Simulation summary

At the PBEsol level, SnCdPbTe3(010) (Imm2) (9.4 Å film) shows a conduction band minimum below the vacuum level of 4.21 eV.
At the PBEsol level, the (11-20) surface of Cs2AgAuTe2 (P-6m2) (7.1 Å film) shows a conduction band minimum below the vacuum level of 2.61 eV.
At the HLE16 level, Al2AsSb(010) (Pmc21) (14.4 Å film) shows a conduction band minimum below the vacuum level of 4.75 eV.
According to PBEsol, SrTeO4(100) (Pbcn) (8.4 Å film) has a conduction band minimum below the vacuum level of 5.10 eV.
At the HSE06 level, the (11-20) surface of Ga3AlP3Sb (R3m) (6.0 Å film) shows a conduction band minimum below the vacuum level of 4.72 eV.
At the WC level, BiBaLi(100) (P4/nmm) (14.9 Å film) shows a conduction band minimum below the vacuum level of 1.47 eV.
At the HSE06 level, Al2GaN3(10-10) (P31m) (9.4 Å film) shows a conduction band minimum below the vacuum level of 2.69 eV.
At the PBEsol level, PbAgSeF(100) (P4/nmm) (12.3 Å film) shows a conduction band minimum below the vacuum level of 3.64 eV.
At the r²SCAN+D3(BJ) level, a two-dimensional (2D) nanosheet of RhTeBr (C2/m) (3 layers) shows a conduction band minimum below the vacuum level of 4.46 eV.
At the r²SCAN+rVV10 level, a two-dimensional (2D) nanosheet of MoCu2Se4 (I-42m) (1 layer) shows a conduction band minimum below the vacuum level of 4.36 eV.
According to PBEsol, the (10-10) surface of Li3LaAs2 (P-3m1) (14.9 Å film) has a conduction band minimum below the vacuum level of 3.57 eV.
According to r²SCAN, VAlO4(001) (C2/m) (18.1 Å film) has a conduction band minimum below the vacuum level of 4.93 eV.